## RbTl2I3 (space group I4/mmm)
r²SCAN+rVV10 results
enthalpy of formation: -1.03 eV per atom

## tetragonal SrAgTlF6 (space group P4_2nm, tetragonal)
r²SCAN results
enthalpy of formation: -2.52 eV per atom

## monoclinic Ru2Y2Ge2C (space group C2/m, monoclinic)
r²SCAN results
enthalpy of formation: -0.76 eV per atom

## orthorhombic Sn2SbSe3 (space group Immm, orthorhombic)
r²SCAN+rVV10 results
enthalpy of formation: -0.27 eV per atom